First-principles data

At the r²SCAN level, beta-zirconium monosilicide (partner: Al(111), face: (0 1 0)) shows a work of adhesion at the interface with Al(111) calculated with the r2SCAN functional of 2.27 J/m², a wetting ratio with the aluminum (111) surface calculated using the r²SCAN meta-GGA of 1.20 and a γ_int with Al(111) (r2SCAN) of 0.80 J/m².